{"formula": "ReWS2Se2", "sg": "P-6m2, No. 187", "xc": "optB88-vdW", "calculated electronic band gap [eV]": 0.00}